Calculated properties

With r2SCAN meta-GGA, we obtain for the (21-31) surface of Ba3LiSiTe4I3 (P63, no. 173) a surface energy of 0.31 J/m2.

Calculations on NiFeSi4 (P4/mmm, no. 123) with r2SCAN meta-GGA yield a density of 4.97 g/cm³, an energy above competing phases of 133 meV/atom, a cohesive energy of 4.85 eV/atom and a states at Fermi level of 0.18 per eV per atom.

Calculations on Bi11CmO12(SO3)6 (P1, no. 1) with r2SCAN meta-GGA yield a formation energy of -1.44 eV/atom.

With r2SCAN meta-GGA, we obtain for Pb2Zr7Sc4B20 (P-6m2, no. 187) a volume of 11.6 Å³/atom.